Simulation summary

Task: estimate the Boltzmann equation in PET-MAD, on a structure that the potential relaxed and DFT didn't result for Cu<sub>2</sub>Pd<sub>2</sub>O<sub>3</sub> in I4<sub>1</sub>/amd (temperature: 300).
Answer: BTE-calculated κ<sub>latt</sub> in the direction of easiest heat flow at 300 K (ML interatomic potential) 14.78 W m-1 K-1, lowest directional lattice thermal conductivity at 300 K from the Boltzmann transport equation with a machine-learning interatomic potential 10.55 W m-1 K-1, lattice thermal conductivity anisotropy ratio κ<sub>max</sub>/κ<sub>min</sub> at 300 K (BTE, machine-learned potential) 1.40, mean lattice contribution to the thermal conductivity at 300 K with all elements monoisotopic (Boltzmann equation, machine-learnt potential) 14.02 W m-1 K-1, wave-like tunneling fraction of κ<sub>L</sub> at 300 K from the Boltzmann transport equation with a machine learning potential 3.00 % and 4ph share of the total scattering rate of heat-carrying phonons at 300 K (phonon BTE with an ML potential) 14.0 %

Task: estimate the Boltzmann equation in PET-MAD, on a structure that the potential relaxed and DFT didn't result for AuAlSi<sub>2</sub>As<sub>4</sub> in I-4 (temperature: 300).
Answer: BTE-calculated κ<sub>latt</sub> in the direction of easiest heat flow at 300 K (ML interatomic potential) 3.69 W m-1 K-1, lowest directional lattice thermal conductivity at 300 K from the Boltzmann transport equation with a machine-learning interatomic potential 2.80 W m-1 K-1, lattice thermal conductivity anisotropy ratio κ<sub>max</sub>/κ<sub>min</sub> at 300 K (BTE, machine-learned potential) 1.31, mean lattice contribution to the thermal conductivity at 300 K with all elements monoisotopic (Boltzmann equation, machine-learnt potential) 3.41 W m-1 K-1, wave-like tunneling fraction of κ<sub>L</sub> at 300 K from the Boltzmann transport equation with a machine learning potential 3.13 % and 4ph share of the total scattering rate of heat-carrying phonons at 300 K (phonon BTE with an ML potential) 15.3 %